Simulation summary

Q: What does HSE06 give for a neutral Ir-on-Mn antisite in NbMnRuIr in F-43m (32-atom cell)?
A: The DOS within ~0.4 eV of E_F is 0.202 states/eV per atom, the spin polarization around the Fermi energy is 8.67 %, the net spin magnetization integrated over the cell is 36.5 Bohr magnetons and the highest spin moment of any atom is 4.274 Bohr magnetons.

Task: estimate the r2SCAN result for Zn_Cd (6-fold site) in Au3Cd5 in No. 15 (1/20 substitution).
Answer: DOS within ~0.4 eV of E_F 0.215 states/eV per atom

Task: estimate the r²SCAN+SOC result for ScNbRuRh in No. 216.
Answer: DOS within ~0.4 eV of E_F 0.787 states/eV per atom

Q: What does HSE06 give for Ge_Rh^{0} in YRhGe in No. 62 (24-atom supercell)?
A: The DOS within ~0.4 eV of E_F is 0.408 states/eV per atom.